DFT results

## K5PdAgO2 (P4/mmm)
SevenNet-0 (machine-learned potential) results
volume: 30.0 Å³ per atom

## ZrIBr (Cm)
r²SCAN+D3(BJ) results
volume: 29.8 Å³ per atom